Simulation summary

CHCHCC/Mo(111) adsorption system by rev-vdW-DF2 => shortest adsorbate-to-substrate C–Mo bond distance 2.07 Å, maximum C–C bond distance in the adsorbate 1.47 Å, adsorbate C–H bond length 1.10 Å